crystal  space group  case  method  remark  HOMO position above bulk Ev, bulk bandgap 2.09 eV [eV]  lowest unoccupied level relative to the bulk VBM (bulk band gap 2.09 eV) [eV]
AlAs  F-43m  undissociated screw dislocation, Burgers vector 1/2⟨110⟩, line along ⟨110⟩, core structure: shuffle set, in the middle of a six-membered ring, dipole array with cores 20 Å apart  HSE06 on r2SCAN geometries  this method missed its lab check  0.25  1.95